DFT results

Within r²SCAN, barium monoferrite (Fe2BaS4) is found to have a calculated minimum direct band gap of 1.54 eV.